LDA gives Y25Sb5Se18Cl2 (P1) (large pair separation) (remark: doubtful: it includes the strain energy of another functional's geometry) an energy of the pair relative to the two isolated defects of -0.210 eV. SCAN+rVV10 predicts that arsenopyrite-type RhP2 (100) (film thickness 15.8 Å) has a valence band maximum below the vacuum level of 5.43 eV. r2SCAN predicts that Hf6NO (P-31c) has an electronic density of states near the Fermi level (within about 0.4 eV) of 0.483 states/eV per atom. r²SCAN+D3(BJ) gives a sheet of Au2BrI (P42cm) (1 layer) a mean nearest-neighbor separation of 2.527 Å, an out-of-plane distance between the outermost atoms of 4.203 Å, a unit cell dimension a of 5.827 Å and a cell parameter along the b axis of 6.087 Å. PBEsol+DMFT predicts that TiPd2 (C2/m) has a largest persistent d-electron local moment in the paramagnet of 0.124 μB, a largest equal-time local magnetic moment of any d shell of 1.591 μB and a QP mass enhancement of 1.149. vdW-DF gives WRhPtNi (100) (I-4m2) (film thickness 9.5 Å) (remark: doubtful: it includes the strain energy of another functional's geometry) an E_surf of 2.52 J m-2. r2SCAN gives BaNi2Si (100) (Pmmn) (film thickness 8.0 Å) a mean nearest-neighbor separation of 2.481 Å, a film thickness (nucleus to nucleus) of 7.100 Å and a shortest interatomic distance d_min of 2.264 Å. PBEsol gives CaCu3 (11-20) (R-3m) (film thickness 4.1 Å) an E_surf of 1.18 J m-2.